Within r2SCAN meta-GGA, Ba$_{2}$Cd(BO$_{3}$)$_{2}$ (C2/m) is found to have an electron effective mass m$_{e}$* at 12° from the (001) normal of 0.39 m_0, an electron effective mass along the b axis of 0.47 m_0 and an electron effective mass in a direction tilted 12 degrees from the a axis of 0.63 m_0.

Within r2SCAN+U, the calcium scandium tungsten oxide Ca$_{2}$ScWO$_{6}$ (P2$_{1}$/c) is found to have an electron effective mass along the b axis of 0.63 m_0, a m$_{e}$*[100] of 0.84 m_0 and a m$_{e}$* (⊥ ab) of 42 m_0.